DFT results

* CaGaAlS₄ (P4/nbm): r2SCAN+rVV10+SOC CBM effective mass 0.38 m_e
* CaAl₂Se₄ (I-4): LDA CBM effective mass 0.22 m_e
* NaLi5Cl3Br3 (P1): BEEF-vdW CBM effective mass 0.48 m_e
* Rb3NaLiI5 (Imm2): r2SCAN CBM effective mass 0.32 m_e
* ordered Mg₀.₂Cd₀.₈Se (I-4m2): LDA CBM effective mass 0.07 m_e
* LiBaAs (P6₃/mmc): LDA CBM effective mass 0.33 m_e
* RbKNa₄H₆ (C2/m): PBEsol CBM effective mass 0.62 m_e
* Li₂ZnSiS₄ (I-42m): WC CBM effective mass 0.27 m_e